Calculated properties

DFT (r2SCAN) gives Cu₁₃CrGe₃S₁₆ colusite (remark: the magnetic order is undecided) a net magnetization of 0.02 μ_B/atom.

DFT (r2SCAN) gives W₂MoO₇ (P2₁) a net magnetization of 0.00 μ_B/atom.

r2SCAN+rVV10 gives Mg2VSe4F (Pm) (remark: the magnetic order is undecided) a net magnetization of 0.22 μ_B/atom.

DFT (r2SCAN) gives Fe₄Be₂₃B₄ (R3̄m) (remark: the magnetic order is undecided) a net magnetization of 0.07 μ_B/atom.

DFT-PBEsol predicts that Sc3CrN (P-1) has a net magnetization of 0.00 μ_B/atom.

DFT (r2SCAN) gives FePtGa (P6₃/mmc) a net magnetization of 1.04 μ_B/atom.

DFT (r2SCAN) gives CuMgOF₂ (P1) a net magnetization of 0.00 μ_B/atom.

r2SCAN+rVV10 gives Rh₂GeS₅ (P2/m) a net magnetization of 0.00 μ_B/atom.

HSE06+D3 gives InVTe₃ (P2₁/m) (remark: the magnetic order is undecided) a net magnetization of 0.40 μ_B/atom.

optB86b-vdW predicts that rhombohedral perovskite BiAlO₃ has a net magnetization of 0.00 μ_B/atom.

DFT (r2SCAN) predicts that Cu₂ZnI₄ (I4̄2m) has a net magnetization of 0.00 μ_B/atom.

DFT (r2SCAN) predicts that Mn₃Pd₄Sn (Im3̄m) has a net magnetization of 0.00 μ_B/atom.

r2SCAN+U predicts that AgTiO₂ (C2/m) has a net magnetization of 0.00 μ_B/atom.

r2SCAN+rVV10 predicts that MgNb2RuSe6 (Pmn21) has a net magnetization of 0.00 μ_B/atom.

r2SCAN+rVV10 gives Ti₃S₄F (P2₁/c) a net magnetization of 0.00 μ_B/atom.

DFT (r2SCAN) gives TlIn₃S₅ (P2₁/m) a net magnetization of 0.00 μ_B/atom.

DFT (r2SCAN) predicts that Zn₃InN₃ (Cmc2₁) has a net magnetization of 0.00 μ_B/atom.

r2SCAN+rVV10 predicts that HgCd2BeTe4 (Pc) has a net magnetization of 0.00 μ_B/atom.

DFT (r2SCAN) gives AlTiTaN₄ (P4₁22) a net magnetization of 0.00 μ_B/atom.

r2SCAN+rVV10 predicts that Au₄S (R3̄m) has a net magnetization of 0.00 μ_B/atom.

DFT (r2SCAN) predicts that Fe₇B₃ (P6₃mc) has a net magnetization of 1.61 μ_B/atom.

r2SCAN+rVV10 predicts that La(TeO₂)(SO₄) (P4̄2₁m) (remark: the magnetic order is undecided) has a net magnetization of 0.11 μ_B/atom.

r2SCAN+rVV10 gives CuS₂ (Pnma) a net magnetization of 0.00 μ_B/atom.

DFT (r2SCAN) gives BeZnGe₂As₄ (I4̄2m) a net magnetization of 0.00 μ_B/atom.

r2SCAN+rVV10 predicts that Mn₂As₂Se₅ (P6₃/mmc) has a net magnetization of 0.00 μ_B/atom.

DFT (r2SCAN) predicts that Fe₄CuAl₅ (P4/m) has a net magnetization of 0.00 μ_B/atom.

r2SCAN+rVV10 predicts that YHfSnN₃ (P3m1) has a net magnetization of 0.00 μ_B/atom.

r2SCAN+U predicts that La₄NiMn₃O₁₂ (R3̄) has a net magnetization of 0.65 μ_B/atom.

DFT (r2SCAN) gives Y3ScO6 (R3) a net magnetization of 0.00 μ_B/atom.

DFT (r2SCAN) predicts that LaHfNbO5 (Pbca) has a net magnetization of 0.00 μ_B/atom.

r2SCAN+rVV10 predicts that BiFeInTe₄ (P1̄) has a net magnetization of 0.00 μ_B/atom.

DFT (r2SCAN) gives ScTa3N6 (Cm) a net magnetization of 0.00 μ_B/atom.